Simulation summary

With r²SCAN, we obtain for the (0 0 1) surface of CuWTi [P4/nmm, no. 129] an E_surf of 2.1 J/m².